Computed values

[r²SCAN] ordered IrCl1.5Br1.5 (Pm): calculated electronic band gap = 1.48 eV
[GGA-PBEsol] Ti2NbCo9 (Cmmm): calculated electronic band gap = 0.00 eV
[HSE06@PBE] Al5As5GaP (Cm), cell parameters taken from InAl5PAs5: calculated electronic band gap = 2.09 eV
[GGA-PBE] La2LiO6Ru (P21/c) (remark: not the ground state): calculated electronic band gap = 0.39 eV